ωB97M-V/SMD//B3LYP-D4 with no outer waters gives aqueous [La(H2PO4)(H2O)8]²⁺ (tricapped trigonal prismatic, singlet, ligand bound by 1 phosphoryl O, protonated at phosphoryl O ×2; ligand, in any protonation state: phosphate) an intrinsic atomic orbital charge on La of 1.70 e, an intrinsic atomic orbital charge on the H2PO4 ligand of -0.66 e, a mean intrinsic atomic orbital charge per water ligand of 0.12 e and an intrinsic atomic orbital charge on the most positive H of 0.437 e.

transition-state theory on optB88-vdW//r2SCAN+rVV10 predicts that (cyclopentadienyl)tris(dimethylamido)hafnium adsorbed on a full inhibitor layer of benzenethiol (bound by PhSH + NH2* → C6H5S* + NH3; 3.4 per nm²), less one molecule per cell, on amorphous Si3N4 with 4.3 NH2 and 4.3 NH per nm² (1.16 nm² cell, gas at 10 Pa) (remark: not checked against measurements; one patch of a glass that a learned potential made; the slab has a lower form; with estimated vibrations) has a log10 of the equilibrium fractional coverage by the intact molecule, ignoring reactions (250 °C) of -5.2.

r2SCAN with half a core hole predicts that an O atom (neighbours Ga at 1.96 Å (which has 5 O), Zn at 1.97 Å (4 O), In at 2.11 Å (6 O), In at 2.23 Å (6 O)) in amorphous InGaZnO4 (defect-free, quenched sample 2, 1 eV broadening, energy scale calibrated to ZnO's measured peak) (remark: such values missed their lab check; a learned potential made the glass) has an onset of the O K-edge absorption (where the cross-section reaches 0.25 Mb) of 532.26 eV, a centroid of the O K-edge absorption (over 528 to 548 eV) of 538.89 eV, a peak energy of the O K-edge absorption (1st of 3 peaks) of 534.5 eV, a peak energy of the O K-edge absorption (2nd of 3 peaks) of 539.1 eV and a peak energy of the O K-edge absorption (3rd of 3 peaks) of 541.2 eV.

DFT (r2SCAN) predicts that a Hf-for-Zn substitution in zinc oxide (ZnO) (net charge +2 e) has a displacement of Hf from the lattice site of 0.08 Å.